Simulation summary

| Crystal | Space group | System | Functional | Remark | Result |
|---|---|---|---|---|---|
| MgCdTeSe | R3m | - | r2SCAN+rVV10 | - | highest phonon frequency 280 cm-1; highest longitudinal phonon frequency at gamma 279 cm-1; mean phonon frequency 141 cm-1; Debye temperature of the mean phonon frequency 271 K; widest phonon gap 40 cm-1; zero point energy 26.2 meV/atom |
| HgC4N2H4Br2 | C2/m | conduction electrons | r2SCAN + SOC | - | Seebeck coefficient at 900 K (doping 1e+18 per cm³) -711 μV/K; Seebeck coefficient at 900 K (doping 1e+19 per cm³) -513 μV/K; Seebeck coefficient at 900 K (doping 1e+20 per cm³) -316 μV/K; Seebeck coefficient at 900 K (doping 1e+21 per cm³) -131 μV/K |
| Y2Cu2O2TeSe | P4mm | holes in the valence band | HSE06 + SOC | - | Seebeck coefficient at 900 K (doping 1e+18 per cm³) 733 μV/K; Seebeck coefficient at 900 K (doping 1e+19 per cm³) 535 μV/K; Seebeck coefficient at 900 K (doping 1e+20 per cm³) 342 μV/K; Seebeck coefficient at 900 K (doping 1e+21 per cm³) 158 μV/K |
| Ag5AsSe4 | P1 | - | r2SCAN + SOC | The undoped crystal's own electrons and holes change the coefficient by 10 μV/K or more up to 10¹⁸ per cm³ at 900 K, and the second set's often at heavier doping and lower temperature too. Those values hang on the gap, and on giving electrons and holes the same relaxation time. r2SCAN usually makes a gap too narrow. HSE06 gives these bands a gap of 1.52 eV | undoped carriers of each sign (600 K) 3e+15 per cm³; undoped carriers of each sign (900 K) 2.1e+17 per cm³ |
| Ni2GaO2(BO3) | Pbam | - | r2SCAN+U | without LO-TO splitting | top optical phonon 1359 cm⁻¹ |
| IrAsS | Pca21 | - | r2SCAN | - | rms displacement at 298 K (Ir, a) 0.047 Å; rms displacement at 298 K (Ir, b) 0.047 Å; rms displacement at 298 K (Ir, c) 0.048 Å; rms displacement at 298 K (As, a) 0.053 Å; rms displacement at 298 K (As, b) 0.053 Å; rms displacement at 298 K (As, c) 0.053 Å |
| Sr5Sn2P6 | Pbam | calculated at 600 K | r2SCAN+rVV10 | - | lattice thermal conductivity (a) 1.2 W/(m K); lattice thermal conductivity (b) 1.2 W/(m K); lattice thermal conductivity (c) 2.3 W/(m K) |
| SrNiN3 | C2/m | - | r2SCAN | without LO-TO splitting | top optical phonon 2011 cm⁻¹ |